Sr₆Mn₅Re₆O₃₂ [R3̄], element: O / r²SCAN+U / principal EFG component Vzz at O: 6.71 10²¹ V/m² / EFG asymmetry parameter η at O: 0.21 / ¹⁷O QCC: 4.15 MHz / highest ¹⁷O NQR frequency: 1.23 MHz